Computed values

Calculations on trigonal Pt₂ZnGa₂ (P3̄m1, No. 164) with r²SCAN yield a volume of 16.2 Å³ per atom.

Calculations on tetragonal EuZn₂GaSi (I4mm, No. 107) with r²SCAN yield a bulk modulus of 73 GPa.

With r²SCAN, we obtain for Sr2AsBr (R-3m) (+2.4% biaxial strain in the (0001) plane) an energy relative to the unstrained cell of 7.708 meV/atom and a mean in-plane stress, positive in tension of 1.508 GPa.

With r²SCAN, we obtain for monoclinic FrAgF₅ (C2/m, No. 12) a lattice constant b of 4.216 Å, a lattice constant c of 7.017 Å, a density of 5.438 g/cm³, a mean distance to the nearest neighbour of 2.133 Å and a β of the conventional cell of 128.4 °.

With PBEsol, we obtain for monoclinic ScInAl₂N₄ (Cm, No. 8) a bulk modulus of 213 GPa.

Calculations on Zr2AuGa (Pmmm) with PET-OMat-S (machine-learned potential) (remark: without LO-TO splitting) yield a highest zone-center phonon frequency of 216 cm⁻¹.

Calculations on cubic MgHf₃N₄ (Pm3̄m, No. 221) with HSE06 (remark: doubtful: it includes the strain energy of another functional's geometry) yield a formation energy of -1.68 eV per atom.

Calculations on SrScAg5 (I-4m2) with PET-OMat-S (machine-learned potential) yield a volume of 21.9 Å³ per atom.